Computed values

Crystal	Symmetry	Case	Theory	Result
BiBr3Mg2Pb	#123	-	PET-OMat-S (machine-learned potential)	Hill shear modulus 16.19 GPa; isotropic Young's modulus in the Voigt–Reuss–Hill (VRH) scheme 41.36 GPa; c11 78.45 GPa; c12 16.43 GPa; c13 12.25 GPa; c33 48.19 GPa
AlI2Pd5	-	2D form	DFT (PBE)	workfunction 4.3 eV